Simulation summary

RuInSe4 (P21/c) | SOGGA | density of states within about 0.4 eV of the Fermi energy 0.419 states/eV per atom
Fe12NiPd3 (Pm-3m) | HSE06 hybrid DFT | density of states within about 0.4 eV of the Fermi energy 0.337 states/eV per atom | DOS spin polarization near EF -24.01 % | largest atomic spin magnetic moment 3.417 μB
Fe2Pt3Pd7 (C2/m), +3.6% shear strain between [010] and [100] | mTASK | density of states within about 0.4 eV of the Fermi energy 0.720 states/eV per atom | DOS spin polarization near EF -28.44 % | largest atomic spin magnetic moment 3.716 μB
CoIrF6 (R-3) | r2SCAN meta-GGA | density of states within about 0.4 eV of the Fermi energy 0.562 states/eV per atom | DOS spin polarization near EF -72.51 % | largest atomic spin magnetic moment 2.907 μB